DFT results

S vacancy near the interface of amorphous HfO₂ on one-layer MoS₂, 1.5 Å into the monolayer MoS2 from interface 1, at a site bonded to 3 Mo
functional: HSE06+D3(BJ)
remark: one site in one model; a nearby site is lower; a lower state of another sort isn't counted; a broken-symmetry spin state; this method missed its lab check
vertical 0 → -1 transition level above the valence band maximum of monolayer MoS₂: 1.67 eV
reorganisation energy released in charge state -1 after vertical charge transition from 0: 0.23 eV
vertical -1 → 0 transition level above the valence band maximum of monolayer MoS₂: 1.22 eV
reorganisation energy released in charge state 0 after vertical charge transition from -1: 0.21 eV
mass-weighted displacement ΔQ between charge states 0 and -1: 1.5 amu^½ Å